Calculated properties

Calculations on V5S2 (I4/mmm) with vdW-DF3-opt1 yield a DOS near E_F (about ±0.2 eV) of 0.815 states/eV per atom.
Calculations on Cr7Ge (Pm-3) with r2SCAN+SOC yield a DOS near E_F (about ±0.2 eV) of 0.759 states/eV per atom.
With SOGGA, we obtain for Sr2IrO4 (I4/mmm) (at 15 GPa) a DOS near E_F (about ±0.2 eV) of 0.450 states/eV per atom.
Calculations on Ru7Rh2Ni (P3m1) ((0001)-plane biaxial strain: -4.5%) with optB86b-vdW yield a DOS near E_F (about ±0.2 eV) of 0.993 states/eV per atom.
Calculations on NbAg2 (Immm) with DFT-PBEsol yield a DOS near E_F (about ±0.2 eV) of 0.551 states/eV per atom, a polycrystalline shear modulus in the Voigt-Reuss-Hill approximation of 39.62 GPa, an E_VRH of 109.7 GPa, a Hill-averaged Poisson ratio of 0.384, a longitudinal acoustic velocity (polycrystalline average) of 4.543 km s⁻¹ and a transverse sound velocity v_t of the polycrystalline aggregate of 1.970 km s⁻¹.
With DFT-PBEsol, we obtain for TiCuNi3Al (Amm2) a DOS near E_F (about ±0.2 eV) of 0.714 states/eV per atom.
With DFT-HSE06, we obtain for Ni3Au2Ga2 (R-3m) a DOS near E_F (about ±0.2 eV) of 0.412 states/eV per atom, a polycrystalline shear modulus in the Voigt-Reuss-Hill approximation of 28.92 GPa, an E_VRH of 81.14 GPa, a Hill-averaged Poisson ratio of 0.403, a longitudinal acoustic velocity (polycrystalline average) of 3.837 km s⁻¹ and a transverse sound velocity v_t of the polycrystalline aggregate of 1.549 km s⁻¹.
Calculations on Pb2CaNP (P4/mmm) with DFT-r2SCAN yield a DOS near E_F (about ±0.2 eV) of 0.359 states/eV per atom.
Calculations on LuZrSi2 (Amm2) (constrained to the YLuSi2 lattice) with DFT-r2SCAN yield a DOS near E_F (about ±0.2 eV) of 0.451 states/eV per atom, a mean Fermi velocity ⟨v_F⟩ of 3.975 10⁵ m/s, a polycrystalline shear modulus in the Voigt-Reuss-Hill approximation of 57.75 GPa, an E_VRH of 137.9 GPa, a Hill-averaged Poisson ratio of 0.194 and a longitudinal acoustic velocity (polycrystalline average) of 4.862 km s⁻¹.
With TASK, we obtain for WTiS4 (Cm) a DOS near E_F (about ±0.2 eV) of 0.384 states/eV per atom.
With v2-sregTM, we obtain for Co2ZrSi2 (I4/mmm) a DOS near E_F (about ±0.2 eV) of 0.475 states/eV per atom.
Calculations on Mn5Fe (Amm2) with optB86b-vdW yield a DOS near E_F (about ±0.2 eV) of 1.276 states/eV per atom.
With DFT-PBEsol, we obtain for WPd4Ag (Pmmm) (remark: doubtful: the cell isn't fully relaxed) a DOS near E_F (about ±0.2 eV) of 0.722 states/eV per atom.
Calculations on Rh2NiCuAl4 (Amm2) (constrained to the Co2NiCuAl4 lattice) with AM05 yield a DOS near E_F (about ±0.2 eV) of 0.358 states/eV per atom.
Calculations on CaMgTl2Al (I-4m2) with rSCAN yield a DOS near E_F (about ±0.2 eV) of 0.237 states/eV per atom.
With DFT-r2SCAN, we obtain for W2Ru7Co (P3m1) a DOS near E_F (about ±0.2 eV) of 0.853 states/eV per atom, a spin polarization around the Fermi energy of -3.14 % and a max. atomic spin moment m_s of 1.526 μ_B.